Calculated properties

crystal & space group & case & theory & remark & result & lab value \\
\hline
monoclinic ZrO₂ & P2₁/c & Te_O defect, 4-fold Zr-coordinated O site, mean distance 2.21 Å, total magnetic moment 1 μB for q = +5 and 0 μB for q = +4, metastable configuration for q = +4 & HISS & it has rearranged away from the named sites; one charge is never the lowest (negative U); an unsure charge correction; such values missed their lab check & emission width at 0 K (electron capture at charge +5) 0.46 eV & - \\
bare Ru(0001) & - & surface Ru atom (bonded to 9 Ru, and to Sn of the adsorbate; level with the adsorbate-free surface's top heavy atom; one of 2 alike) beside reacted SnCl4 (split into Sn (on Ru) and 4 × Cl (on Ru)), coverage 0.99 per nm² & r2SCAN+rVV10 & other products may be lower & shortest bond length Ru-Ru 2.58 Å; longest bond length Ru-Ru 2.78 Å; bond length Ru-Sn (to the adsorbate) 2.64 Å & - \\
amorphous indium gallium zinc oxide with an atomic ratio of In:Ga:Zn = 3:1:1 & - & In atom (neighbours O at 2.10, 2.18, 2.18, 2.22, 2.25 and 2.34 Å; nearest metal Zn at 2.98 Å; 3.66 Å from the defect) at interstitial H (charge 0; as H on metal; nearest metals Zn at 1.7 Å, In at 1.9 Å, In at 3.4 Å, In at 3.5 Å and Zn at 3.6 Å) & HSE06 on r2SCAN geometries & a learned potential made the glass; the structure isn't a minimum in HSE06; this form is never the stable one in HSE06 & net s spin on the atom (in its PAW sphere) -0.002 electrons; net p spin on the atom (in its PAW sphere) -0.002 electrons; net d spin on the atom (in its PAW sphere) 0.001 electrons & - \\
bcc W(110) / L10 TiAl(101) junction & - & layers bottom-up, 12:6 surface cells, max. strain 2.4%, close-packed directions parallel & r2SCAN & this method missed its lab check; an idealized interface & work of adhesion (between the lower W and the upper TiAl) 4.55 J/m² & - \\
polar Pca2₁ Hf₀.₅Zr₀.₅O₂ with cation-site V and anion-site N fractions of 12.5% and 6.25% respectively & - & zero stress, one Hf₁₄Zr₁₄V₄O₆₀N₄ SQS supercell, coherent switching, oxygen moving across the cation planes, Pbcm pathway & PBEsol & not checked against measurements & switching barrier 171.5 meV per formula unit; energy of the reversed state relative to the start, with the dopants left in place 76.5 meV per formula unit; spontaneous polarization (half the charge switched along c) 79.4 μC/cm² & - \\
bare W(110) & - & reaction Mo(C6H6)2 → C12H11Mo* + H* (by C-H scission) at a full inhibitor layer of aniline (bound by aniline → C6H6N* + ½ H2; 2.0 per nm²), less one molecule per cell,, 1.48 nm² cell, gas at 10 Pa & transition-state theory on rev-vdW-DF2//r2SCAN+rVV10 & not checked against measurements; a structure isn't fully relaxed; an unconfirmed saddle; with estimated vibrations & log10 of the reaction probability per collision (250 °C) 0.0 & - \\
amorphous In-Ga oxide (In:Ga = 1:5) & - & O atom (neighbours Ga at 1.88 Å (which has 4 O), Ga at 1.88 Å (3 O), Ga at 1.97 Å (5 O); 2.94 Å from the defect) at an O vacancy (charge +1; the missing O was bonded to 1 In and 2 Ga; nearest metals Ga at 1.8 Å, Ga at 2.0 Å, In at 2.1 Å, Ga at 3.6 Å and Ga at 3.6 Å) & r2SCAN & a learned potential made the glass; this form is never the stable one in HSE06 & net s spin on the atom (in its PAW sphere) 0.005 electrons; net p spin on the atom (in its PAW sphere) 0.047 electrons & - \\
clean Si(001)-2×1 & - & band of the Si-C stretch of CH3 bonded to Si (mixed with the wag of SiH2 bonded to C and Ge; one mode per cell) at the reacting site after the step SiH3CH3(g) → SiH2CH3* + H* (at neighbouring atoms of two dimers in one row (bare Si and bare Ge)), 2.4 nm² cell & PBEsol & not checked against measurements; the product may have lower forms & infrared intensity (per cell, field normal to the surface) 5.9 km/mol & - \\
rocksalt MgO & - & - & G0W0@PBEsol on r2SCAN+rVV10 geometries & not checked against measurements & computed band gap 7.8 eV & band gap 7.8 eV (rock-salt, approximate) \\
hydrogen-passivated silicon (001) 2×1 surface with one Ga neighbour in the top layer, at the nearest equivalent site not bonded to the reaction site & - & reaction H* + H* → H2(g) (recombinative desorption) at neighbouring atoms of two dimers in one row (Si-H and Si-H), Ga with no H attached, in-plane cell area 2.36 nm2 & transition-state theory on HSE06-D3(BJ)//r2SCAN+rVV10 & r2SCAN+rVV10 missed its lab check on barriers & log10 of the rate constant of crossing the barrier in s⁻¹ (400 °C) -2.7; log10 of the rate constant of crossing the barrier in s⁻¹ (600 °C) 1.2; log10 of the rate constant of crossing the barrier in s⁻¹ (800 °C) 3.6; log10 of the rate constant of crossing the barrier in s⁻¹ (1000 °C) 5.3 & - \\
ferroelectric orthorhombic HfO₂ & - & Agᵢ defect & DD-RSH-CAM & - & distance from the Ag atom to its nearest neighbour, O (charge +3) 1.92 Å; distance from the Ag atom to its nearest neighbour, O (charge +2) 1.99 Å; distance from the Ag atom to its nearest neighbour, O (charge +1) 2.10 Å; distance from the Ag atom to its nearest neighbour, O (charge -1) 2.26 Å & - \\
AlH₃F_ads → AlH₂F_ads + H_ads on aluminum-terminated RuAl(100) & - & - & harmonic transition-state theory on rev-vdW-DF2 & this method missed its lab check on barriers & log10 of the forward rate constant in s⁻¹ (200 °C) 3.8; log10 of the forward rate constant in s⁻¹ (300 °C) 5.6; log10 of the forward rate constant in s⁻¹ (400 °C) 6.8; log10 of the backward rate constant in s⁻¹ (300 °C, per site at unit coverages) 10.0 & - \\
gas-phase electron-impact dissociative ionization e + MnBr₃ → MnBr₂⁺ + Br + 2e & - & - & CCSD(T)//ωB97X-D3(BJ) & not checked against measurements & thermochemical threshold energy at 0 K 11.39 eV & - \\
free pair of neutral magnesium and nickel atoms & - & lowest-energy state found, classical scattering from the repulsive branch, Mg incident on Ni at rest, as a function of laboratory energy & scalar-relativistic r2SCAN & not checked against measurements & nuclear stopping cross section (at 141 eV) 162 eV Å²; nuclear stopping cross section (at 424 eV) 288 eV Å²; nuclear stopping cross section (at 1414 eV) 457 eV Å²; nuclear stopping cross section (at 4242 eV) 630 eV Å² & - \\
free pair of neutral niobium and molybdenum atoms & - & lowest state found, impact parameter b = 0, vs. Ecm & scalar-relativistic ωB97M-V & not checked against measurements & distance of closest approach (at 1 eV) 1.634 Å; distance of closest approach (at 3 eV) 1.579 Å; distance of closest approach (at 10 eV) 1.472 Å; distance of closest approach (at 30 eV) 1.321 Å; distance of closest approach (at 100 eV) 1.110 Å; distance of closest approach (at 300 eV) 0.902 Å & - \\
gas-phase electron-impact dissociative ionization e + InF₂I → InF₂⁺ + I + 2e & - & - & CCSD(T)//ωB97X-D3(BJ) & not checked against measurements & thermochemical threshold energy at 0 K 11.60 eV & - \\
zincite (ZnO) & - & Y_Zn defect, defect charge +1, concentration 1e20 cm⁻³, carrier-phonon scattering not included & r2SCAN + T-matrix and Boltzmann transport & this method missed its lab check on dopants that give free carriers & mean phonon-defect scattering rate from the mass change alone (1.5 THz) 0.15 ns⁻¹; mean phonon-defect scattering rate from the mass change alone (2 THz) 0.65 ns⁻¹; mean phonon-defect scattering rate from the mass change alone (3 THz) 7.3 ns⁻¹; mean phonon-defect scattering rate from the mass change alone (4 THz) 6.5 ns⁻¹ & - \\
interstitial O at the (103)[010] symmetric tilt grain boundary in C11b MoSi2 & - & one solute atom per 0.99 nm² & PBEsol & not checked against measurements & segregation energy from an interstitial site in bulk MoSi2 (negative if bound) (most stable site) -1.17 eV & - \\
the gas-phase dissociative electron attachment e⁻ + MoBr5 → MoBr4 + Br⁻ & - & - & CCSD(T)//ωB97X-D3(BJ) & not checked against measurements; some of this molecule's thresholds have a large triples correction & thermochemical threshold energy at 0 K -2.00 eV & - \\
Si vacancy on Si-terminated fluorite NiSi2(311) & - & without reconstruction, thermodynamically most stable termination & r2SCAN & not checked against measurements; which defect holds an off-stoichiometry is unsure; a lower form of the defect may exist; this ideal face wouldn't be stable in equilibrium & effective formation energy (against the bulk, stoichiometric crystal at 300 °C) 0.05 eV & - \\
α-quartz SiO₂ & - & Cuᵢ defect, charge +2, spin 1/2, about C1 symmetry, nucleus: O with 2 Si at 1.68 to 1.69 Å and 1 Cu at 1.89 Å, 1.89 Å from the atom with the most spin, mean of 2 alike & PBEsol on HSE06 geometries & - & isotropic ¹⁷O hyperfine coupling a -22.9 MHz; axial ¹⁷O hyperfine coupling b (A∥ = a + 2b) -13.6 MHz; quadrupole coupling eQVzz/h of ¹⁷O 5.51 MHz; net spin on the atom (in its Voronoi cell) 0.076 electrons & - \\
amorphous In-Ga-Zn oxide (In:Ga:Zn = 2:3:1) & - & Zn atom (bonded to 4 O; 3.35 Å from the defect) at an O vacancy holding two H (charge +2; as one H on metal and a hydroxyl; the missing O was bonded to 1 In and 2 Ga; nearest metals Ga at 2.0 Å, In at 2.0 Å, Ga at 2.5 Å, Zn at 3.5 Å and Ga at 3.5 Å) & r2SCAN & not checked against measurements; a learned potential made the glass; without the cell's charged background, about 0.2 eV higher per unit of positive charge; with the core hole its sign may differ & initial-state Zn 1s binding-energy shift (relative to its element's mean in the defect-free film) -0.06 eV; initial-state Zn 1s binding-energy shift (relative to the same atom without the defect) 0.02 eV & - \\
HfZrO4 & Pc & Pt on Hf's site, polar orthorhombic phase, Hf and Zr in alternate (001) planes, charge -2, atom: O with 1 Pt at 1.98 Å, 1 Hf at 2.07 Å and 1 Zr at 2.12 Å, 2.0 Å from the defect & r2SCAN ΔSCF & such values missed their lab check & core-level O 1s binding-energy shift (relative to the same site in the perfect crystal) -0.02 eV; core-level O 1s binding-energy shift (relative to the mean over O's sites in the perfect crystal) -0.24 eV; initial-state part of the O 1s shift (relative to the same site in the perfect crystal) 0.20 eV; final-state (screening) part of the O 1s shift (relative to the same site in the perfect crystal) -0.22 eV & - \\
gas-phase dissociation Mo(PMe3)2⁺ → Mo(PMe3) + PMe3⁺ & - & - & ωB97M-V//ωB97X-D3(BJ) & not checked against measurements; a ground state's spin is unsure & dissociation energy at 0 K 4.85 eV & - \\